DFT results

CaIrBe [Imma] / r²SCAN / net moment 0.00 μB per atom
ferric oxide (Fe2O3) [Cmc2_1] / r²SCAN+U / lead of the lowest order, collinear or not, over parallel spins 334 meV per magnetic atom